DFT results

| Formula | Symmetry | Method | Result |
|---|---|---|---|
| Sr₄SiAs₄ | No. 218 | Boltzmann equation in r2SCAN+rVV10 | share of the lattice thermal conductivity that is tunnelling between modes at 300 K by the Boltzmann equation in r2SCAN 20.70 %; ratio of the best direction's lattice thermal conductivity to the worst's at 300 K by the Boltzmann equation in r2SCAN 1.00; lattice thermal conductivity in its worst direction at 300 K by the Boltzmann equation in r2SCAN 2.24 W/(m K); mean width of the phonons, as a share of their frequency, at 300 K by the Boltzmann equation in r2SCAN 1.17 %; mean lattice thermal conductivity in r2SCAN with dispersion forces at 300 K 2.2 W/(m K) |
| Cr₂AlSi₃ | No. 99 | r²SCAN | energy of formation -0.21 eV/atom |